Simulation summary

According to DFT (LDA), the (11-20) facet of rhombohedral Np2NSb [#166] (5.0 Å film) has a density of states within about 0.2 eV of the Fermi level of 3.695 states/eV per atom and a spin polarisation near the Fermi level of 74.69 %.

According to DFT-r2SCAN, the (11-20) surface of BaCuZn2 [R3m] (8.6 Å film) has a density of states within about 0.2 eV of the Fermi level of 0.670 states/eV per atom.

According to DFT-PBEsol, a (001)-oriented film of PtCu4 (about 7 Å thick, with Fe for the outermost Cu) has a density of states within about 0.2 eV of the Fermi level of 0.840 states/eV per atom, a spin polarisation near the Fermi level of -59.16 % and a largest spin moment on one atom of 2.962 μB.

According to optB88-vdW, Ir2Pt [I4/mmm] has a density of states within about 0.2 eV of the Fermi level of 1.220 states/eV per atom and a mean Fermi velocity of 4.831 10⁵ m/s.

According to MVS, tetragonal TiPdAu [#107] has a density of states within about 0.2 eV of the Fermi level of 0.531 states/eV per atom and a mean Fermi velocity of 3.500 10⁵ m/s.

According to DFT-PBEsol, tetragonal Cu8Ge [#139] has a density of states within about 0.2 eV of the Fermi level of 0.292 states/eV per atom, a shear modulus (Hill average) of 47.79 GPa, a Young's modulus (Hill average) of 130.4 GPa, an elastic constant C11 of 256.6 GPa, an elastic constant C12 of 86.45 GPa and an elastic constant C13 of 140.1 GPa.

At the r2SCAN+rVV10 level, the (111) facet of cubic PdZn3 [#221] (4.4 Å film) (remark: doubtful) shows a density of states within about 0.2 eV of the Fermi level of 0.438 states/eV per atom.

According to WC, the (0001) facet of hexagonal C40 TiSi2 (8.7 Å film) has a density of states within about 0.2 eV of the Fermi level of 0.503 states/eV per atom.